{"compound": "NiMo2O7", "space_group": "No. 148", "method": "r2SCAN+U", "remark": "the magnetic order is undecided", "largest site-resolved magnetic moment [μB]": 1.71, "magnetization [T]": 0.13, "FM stabilisation energy against the most favourable competing order [meV per magnetic atom]": -0.1}
{"compound": "LiAlSiO4", "space_group": "No. 20", "method": "r²SCAN", "E_f [eV per atom]": -3.00, "observed": "LiAlSiO4 (eucryptite): formation enthalpy = -507.1 kcal/mol (298 K)"}